gadolinium trihydride (P6$_3$/mmc) was studied in r2SCAN shifted to the HSE06 gap, where its n$_∞$ equals 2.62, its electronic contribution to the dielectric constant equals 6.84, its optical constant n at 589 nm equals 3.02, its zero-frequency electronic birefringence Δn(0) equals 0.120, its birefringence at a wavelength of 589 nm equals 0.052 and its direct optical absorption onset E$_{onset}$ at 1 μm⁻¹ equals 2.22 eV.

Within r2SCAN+rVV10 shifted to the HSE06 gap, BaSrCl$_4$ (R$\bar{3}$m) is found to have a n$_∞$ of 1.70, an electronic contribution to the dielectric constant of 2.88, an optical constant n at 589 nm of 1.72, a zero-frequency electronic birefringence Δn(0) of 0.001, a birefringence at a wavelength of 589 nm of 0.001 and an Abbe number V$_d$ of 49.